Compound & Space group & Case & Theory & Remark & Result \\
\hline
Mn$_{6}$SiGeC$_{2}$ & I$\bar{4}$2m, no. 121 & - & r2SCAN+rVV10 & - & D(E) averaged from about 0.2 eV below to about 0.2 eV above E$_{F}$ 0.430 states/eV per atom; DOS spin polarization near E$_{F}$ -15.33 %; highest spin magnetic moment among all atomic sites 3.106 Bohr magnetons \\
In$_{2}$ScSiS$_{2}$ & C2/c, no. 15 & at 1 GPa & GGA-PBEsol & - & D(E) averaged from about 0.4 eV below to about 0.4 eV above E$_{F}$ 0.280 states/eV per atom \\
MoV$_{2}$O$_{8}$ & C2, no. 5 & - & GGA-PBEsol & doubtful: a label or description may not fit the structure that was computed & energy difference ΔE with respect to the Cmm2 ordered configuration 5.327 meV atom⁻¹ \\
IrU$_{2}$C$_{2}$ & I4/mmm, no. 139 & - & r²SCAN & doubtful & lowest zone-center optical phonon frequency (negative if imaginary) 98.43 cm-1 \\
CdMgCa$_{2}$Sr$_{2}$P$_{4}$ & Cm, no. 8 & +2% [100] uniaxial strain & r²SCAN & - & energy relative to the unstrained structure 2.062 meV atom⁻¹; stress along the uniaxial loading direction (positive for tension) 1.353 GPa \\
Au$_{3}$Lu$_{2}$Y & P4/mmm, no. 123 & fixed YSc$_{2}$Au$_{3}$ cell & GGA-PBEsol & - & R(589 nm) 66.47 %; refractive index at 589 nm 1.056; extinction coefficient at 589 nm 2.893; refractive index at 193 nm 1.706; extinction coefficient at 193 nm 2.037 \\
In$_{3}$BNAs$_{3}$ & R3m, no. 160 & - & LDA & - & D(E) averaged from about 0.2 eV below to about 0.2 eV above E$_{F}$ 0.182 states/eV per atom \\
FePSe & P21/c & +1.5% uniaxial strain along [001] & HSE & - & d$_{max}$ from P to its first coordination shell 2.340 Å; average Poisson strain -0.199 % \\